Calculated properties

With r2SCAN with the RPA's correction, we obtain for a neutral V_Mo center in Mo3C2 (R-3c) a RPA-corrected E_vac (least electronegative species) of 2.34 eV.
With r2SCAN with the RPA's correction, we obtain for a neutral Vac_V center in V5Ni2Si (Pmm2) a RPA-corrected E_vac (least electronegative species) of 1.74 eV.